Crystal, Symmetry, Case, Functional, Result
monoclinic O6PSrV(120), #14, -, r2SCAN, specific surface energy 0.68 J m-2
rhombohedral AsGa3O7, #160, -, TASK, computed min. direct gap minus Eg (TASK mGGA) 0.08 eV
orthorhombic AlCdNO, #29, -, HSE06, cell volume per atom 12.7 Å3/atom
ZrV2Te4, C2/m, -, r2SCAN+rVV10, spectral width of the hyperbolic region 0.00 eV; chroma C* 5; lightness L* 66; red–green coordinate a* 0.00; yellowness (b*) -5; fraction of incident solar radiation absorbed by a flat surface 61 %
tetragonal Cd2S4Si, #82, "temperature: 600, bands: hse06, carriers: electrons, doping: 19", perturbation theory (r2SCAN), clamped-ion permittivity ε∞ used for AMSET transport calculations 5.2
trigonal AlGeO3, #162, -, r2SCAN, ΔHf -2.46 eV atom⁻¹
tetragonal BiCaIn2, #99, -, r2SCAN+rVV10, bulk modulus 33 GPa
rhombohedral In6O12W, #148, -, HSE06, computed band gap 3.70 eV
tetragonal MnRhZn6, #123, -, r2SCAN, cell volume per atom 13.6 Å3/atom
MgCd7Te8, F-43m, -, "HSEsol, of the electrons alone, at long wavelengths", n_max − n_min 0.000; refr. index 2.621
Ti2CH, R-3m, -, r2SCAN, total magnetic moment per atom 0.00 Bohr magnetons per atom
orthorhombic AgY3, #62, -, rev-vdW-DF2, volumetric mass density 5.52 g/cc; energy above the lowest-energy combination of other phases 32 meV atom⁻¹; N(EF) 0.89 per eV per atom
ZnCoF6, R-3, -, r2SCAN+U, bulk modulus 44 GPa
triclinic AlO4V, #2, -, r2SCAN, "lattice contribution to the thermal conductivity at 600 K, maximized over direction (Boltzmann equation, r2SCAN functional) 4.65 W/m·K"
monoclinic As3Mo2O12Sb, #6, "temperature: 900, bands: hse06, carriers: electrons, doping: 19", "strained cells' levels (r2SCAN, without spin-orbit coupling)", electron deformation potential 2.4 eV
BiInO2, P63/mmc, -, "HSE06, with a core hole", HSE06 site-to-site O 1s BE range (max − min) 0.00 eV